Task: estimate the HSE06 hybrid DFT result for a H interstitial in baddeleyite-type HfO2 (μ_tot(q = +1) = 0 μB, μ_tot(q = 0) = 1 μB, q = 0 in a metastable atomic configuration) (remark: one charge is never the lowest (negative U); such values missed their lab check).
Answer: relaxation energy (charge +1, from the geometry of charge 0) 1.01 eV, Huang Rhys factor (charge +1, from the geometry of charge 0) 25, effective phonon energy (charge +1, along the +1/0 configuration coordinate) 33 meV and effective phonon energy (charge 0, along the +1/0 configuration coordinate) 29 meV